We ran SevenNet-0 (machine-learned potential) on TiHfSrBaO6 (space group I-4, No. 82) (remark: doubtful: the cell and its end members may not have kept one structure) and found that its enthalpy of mixing ΔH_mix from the I-42m end members BaSrHf2O6 and BaSrTi2O6 is 5.715 meV atom⁻¹.